Formula  Symmetry  Case  Method  Remark  Work function [eV]  expt.
Ti5Zn4Al  P4/mmm  (110) surface, 7.9 Å film  HSE  doubtful  3.81  -
InSc2Y3N6  C2/m  (100) surface, 5.0 Å thick film  r2SCAN+D3(BJ)  -  2.97  -
ZnCu3  P63/mmc  (0001) surface, 8.4 Å thick film  AM05  -  4.64  -
CuBa2N2  I4/mmm  (100) surface, 8.0 Å thick film  LDA  -  2.15  -
AlAg8  I4/mmm  (001) surface, 4.1 Å thick film  r²SCAN  -  4.31  -
Ti2BN  Cmcm  (100) surface, 6.2 Å film  r²SCAN  -  3.73  -
Au4Ca5Ge  P4/mmm  (101) surface, 10.4 Å thick film  r²SCAN  -  3.32  -
Ru2TiGe  -  (110) slab, ~8 Å thick, outermost Ge replaced by Pb  MS-PBEl  -  4.03  -
InAg2Mg2  P4/mbm  (100) surface, 3.8 Å thick film  r²SCAN  -  3.86  -
Ni2PtCo  I4/mmm  (100) surface, 3.6 Å thick film  GGA-PBEsol  -  5.20  -
GaInSSe  P2/m  (100) surface, 18.9 Å thick film  HISS  -  4.84  -
Pt2YMg  Fm-3m  (110) surface, 9.4 Å thick film  HSE  -  3.40  -
BaGeAs  -  (11-20) slab, ~9 Å thick, outermost As replaced by Al  r²SCAN  -  3.23  -
Sc4SiPS2  I-4m2  (100) surface, 7.9 Å film  r2SCAN+rVV10  -  3.60  -
Pb2STe  C2/m  (001) surface, 7.2 Å thick film  GGA-PBEsol  -  3.98  -
Ga2PtLa  Cmcm  (100) surface, 8.7 Å thick film  GGA-PBEsol  -  3.69  -
MoW2Ta  P4mm  (110) surface, 9.0 Å thick film  HSE  -  4.75  -
rhodium  R-3m  (0001) surface, 6.5 Å thick film  r2SCAN+SOC  -  5.05  Rh (Fm-3m): work function 4.76 eV
Ni5Pt6P  Immm  (001) surface, 17.2 Å thick film  HSE  doubtful  4.88  -
InNi2Mg  -  (10-10) slab, around 11 Å in thickness, indices relative to the ordered structure's axes, outermost In exchanged for Ga  r²SCAN  -  4.48  -
NiTi  P21/m  (001) surface, 18.6 Å film  HSE12s  -  4.11  -
layered LiRhO2  R-3m  (11-20) surface, 4.6 Å film  GGA-PBEsol  -  4.34  -
SnGeSe2  -  substitutional Bi on the Se site (next to 2 Ge and 1 Sn) in a sheet, on 1 of 16 sublattice sites  r²SCAN  doubtful: it relaxed to a cell whose proportions differ from the given one's by over 8%  4.40  -
AuNiMn4N2  P-6m2  (11-20) surface, 5.6 Å thick film  HSE  doubtful  4.03  -
La2Sr  I4/mmm  (110) surface, 5.3 Å thick film  r²SCAN  -  2.56  -
Sn4Zn  Ccce  (001) surface, 9.8 Å thick film  r²SCAN  -  4.30  -
Mo4V3  I4/mmm  (100) surface, 4.6 Å thick film  r²SCAN  -  3.97  -
AlCu4  P-3m1  (10-10) surface, 9.1 Å thick film  LDA  -  4.69  -
AuNi  P4/nmm  (001) surface, 13.9 Å thick film  HSE  -  4.81  -
Nb6C5N  P-31m  (10-10) surface, 9.2 Å thick film  r²SCAN  -  4.14  -
AgMgSr6  -  (100) slab, ~9 Å thick ({110} of the parent tetragonal lattice)  HSE  -  2.63  -
GeSeTe  C2/m  sheet, 2 layers  rVV10  -  4.99  -